Simulation summary

## tristrontium diarsenide (Sr₃As₂) (Immm, no. 71), (100) surface plane, 9.1 Å film
DFT (r2SCAN) results
work function: 2.9 eV

## Ti4SiN2 (Cmcm)
PET-OMAD-S (machine-learned potential) results
shear modulus (Hill average): 107.2 GPa
Young's modulus (Hill average): 270.8 GPa
Poisson's ratio (Hill average): 0.262
longitudinal speed of sound in a polycrystal: 8.181 km/s
transverse speed of sound in a polycrystal: 4.643 km/s
elastic Debye temperature: 675.0 K